At the DFT (r2SCAN) level, IrRuMn (space group P4/mmm) shows a mass density of 14.16 g/cm³, an energy relative to competing phases of 80 meV per atom, an E$_{coh}$ of 5.78 eV atom⁻¹ and a DOS at E$_{F}$ of 0.67 per eV per atom. According to DFT (r2SCAN), intermetallic CaNi₃ZnIn (space group P6̄2m) has a mass density of 6.85 g/cm³, an E$_{coh}$ of 3.56 eV atom⁻¹ and a DOS at E$_{F}$ of 0.483 per eV per atom. According to DFT-PBE, BaCsPS$_{4}$ (space group P2$_{1}$/m) has a mass density of 3.18 g/cm³, an energy relative to competing phases of -63 meV per atom and an E$_{coh}$ of 3.86 eV atom⁻¹. According to DFT-PBE, BiLaCa$_{2}$O$_{6}$ (space group Pc) has a mass density of 5.87 g/cm³ and an E$_{coh}$ of 5.34 eV atom⁻¹. At the DFT (r2SCAN) level, LiBF$_{4}$ (space group Cmcm) shows a mass density of 2.59 g/cm³, an energy relative to competing phases of -80 meV per atom and an E$_{coh}$ of 5.06 eV atom⁻¹. Experiment gives LiBF4 (orthorhombic) a density of 1.967 g/cm³. According to DFT (r2SCAN), BaHgC$_{2}$O$_{6}$ (space group P2$_{1}$/c) has a mass density of 4.83 g/cm³ and an E$_{coh}$ of 5.21 eV atom⁻¹. According to DFT (r2SCAN), Nd$_{6}$O$_{10}$ (space group C2/m) has a mass density of 6.94 g/cm³ and an energy relative to competing phases of 24 meV per atom. At the DFT (r2SCAN) level, In$_{3}$Au$_{2}$CuLu$_{3}$ (space group P$\bar{6}$2m) shows a mass density of 11.66 g/cm³, an energy relative to competing phases of -34 meV per atom, an E$_{coh}$ of 4.15 eV atom⁻¹ and a DOS at E$_{F}$ of 0.26 per eV per atom. At the DFT (r2SCAN) level, Pd$_{2}$SrSi$_{2}$ (space group I4/mmm) shows a mass density of 6.40 g/cm³, an E$_{coh}$ of 4.63 eV atom⁻¹ and a DOS at E$_{F}$ of 0.54 per eV per atom. According to DFT (r2SCAN), monazite-type SrSeO$_{4}$ has a mass density of 4.38 g/cm³, an energy relative to competing phases of -141 meV per atom and an E$_{coh}$ of 4.47 eV atom⁻¹. In experiments on it, the density is 4.25 g/cm³. At the DFT (r2SCAN) level, Co$_{4}$Ti$_{3}$Ge$_{3}$ (space group Imm2) shows a mass density of 7.32 g/cm³, an energy relative to competing phases of 15 meV per atom, an E$_{coh}$ of 4.99 eV atom⁻¹ and a DOS at E$_{F}$ of 0.34 per eV per atom. According to DFT (r2SCAN), AlAg$_{2}$Lu (space group Fm$\bar{3}$m) has a mass density of 9.24 g/cm³, an energy relative to competing phases of 15 meV per atom, an E$_{coh}$ of 3.73 eV atom⁻¹ and a DOS at E$_{F}$ of 0.33 per eV per atom. At the DFT (r2SCAN) level, scheelite-type YAsO$_{4}$ (space group I4$_{1}$/a) shows a mass density of 5.41 g/cm³, an energy relative to competing phases of 7 meV per atom and an E$_{coh}$ of 5.67 eV atom⁻¹. In experiments on YAsO4 (chernovite, I41/amd), the density is 4.87 g/cm³. At the DFT (r2SCAN) level, Gd$_{2}$C (space group Fd$\bar{3}$m) shows a mass density of 7.77 g/cm³, an energy relative to competing phases of -123 meV per atom, an E$_{coh}$ of 5.57 eV atom⁻¹ and a DOS at E$_{F}$ of 0.20 per eV per atom. According to DFT (r2SCAN), TlRh$_{4}$As$_{3}$ (space group Imm2) has a mass density of 10.47 g/cm³, an energy relative to competing phases of 23 meV per atom, an E$_{coh}$ of 4.50 eV atom⁻¹ and a DOS at E$_{F}$ of 0.34 per eV per atom. According to r2SCAN+rVV10, AgLi$_{3}$Ge (space group P$\bar{6}$m2) has a mass density of 4.25 g/cm³, an E$_{coh}$ of 2.68 eV atom⁻¹ and a DOS at E$_{F}$ of 0.322 per eV per atom.